DFT results

Crystal, Space group, Functional, Elastic shear modulus [GPa], Elastic modulus (E) [GPa]
hexagonal Mn5Si3, -, DFT-r2SCAN, 89, 222
Co3CuN, Pm-3m, DFT-r2SCAN, 100, 261